DFT results

O vacancy close to the SiO2/GaN interface for the two polar orientations of GaN, 6.1 Å into the amorphous SiO2 from interface 1, the Ga face, (0001), of GaN against SiO2, total charge +1, reaction: Si-H-Si → Si-Si + H on a nearby anion / DFT (r2SCAN) (remark: one path at one site in one model; more than one step, with one saddle converged; not checked against measurements) / forward barrier: 1.98 eV
SiO2 on pseudomorphic Si0.5Ge0.5(001) with the in-plane lattice constant of Si, Si dangling bond (backed by two Si and one Ge, a model of the Pb1 centre) near the interface, 1.0 Å into the Si0.5Ge0.5 from interface 1, total charge 0, reaction: Si• + H2O → Si-OH + H / HISS (remark: one path at one site in one model; the bonds that change differ from those named; the released atom ends up bonded, not free; an end point may not be fully relaxed; not checked against measurements) / forward barrier: 1.91 eV